Task: estimate the r2SCAN meta-GGA result for amorphous Co72B9P19 alloy (at.%) (remark: a learned potential made the glass; this method failed its lab check).
Answer: vibrational thermal conductivity at 300 K 0.82 W/mK

Task: estimate the r2SCAN+rVV10 result for Ta–Al–Ti–O glass (12.6 at.% Ta, 12 at.% Al, 8.6 at.% Ti and 66.8 at.% O) (remark: a learned potential made the glass).
Answer: average Born effective charge of Al 3.17 e, average Born effective charge of O -2.27 e, average Born effective charge of Ta 5.78 e and average Born effective charge of Ti 4.67 e